| crystal | symmetry | case | functional | remark | isotropic hyperfine coupling A_iso of the ⁷³Ge nucleus [MHz] | uniaxial part (A∥ − A_iso)/2 of the Ge-73 hyperfine tensor [MHz] |
|---|---|---|---|---|---|---|
| diamond-cubic Ge | Fd-3m | Cr on Ge's site, at the measured lattice, charge -1, spin 3/2, about C3v symmetry, nucleus: Ge with 3 Ge at 2.43 Å and 1 Cr at 2.45 Å, 2.45 Å from the atom with the most spin | HSE | may be spin-contaminated; sensitive to the k-mesh; the isotropic part lacks core polarization | 12.8 | 0.64 |
| argutite (GeO2) | - | Cd-for-Ge substitution (CdGe), charge 0, spin 1, about D2h symmetry, nucleus: Ge with 6 O at 1.84 to 1.93 Å, 2.94 Å from the atom with the most spin, mean of 2 alike | HSE | the isotropic part lacks core polarization | 7.34 | -0.01 |
| zinc-blende SiGe | F-43m | interstitial vanadium (V, which isn't a vacancy), an ordered alloy, charge +2, spin 3/2, about Td symmetry, nucleus: Ge with 4 Si at 2.40 to 2.46 Å and 1 V at 2.82 Å, 2.82 Å from the atom with the most spin, mean of 6 alike | DD-PBE0 on HSE06 geometries | the isotropic part lacks core polarization | -0.05 | -1.38 |